{"compound": "SrRhZnIn(11-20)", "space_group": "R3m, #160", "system": "6.6-Å-thick slab", "method": "HSEsol", "density of electronic states g(E) within roughly 0.2 eV on either side of the Fermi level [states/eV per atom]": 0.517}
{"compound": "Mg3RhAg", "space_group": "C2/c, #15", "method": "rev-vdW-DF2", "density of electronic states g(E) within roughly 0.4 eV on either side of the Fermi level [states/eV per atom]": 0.405}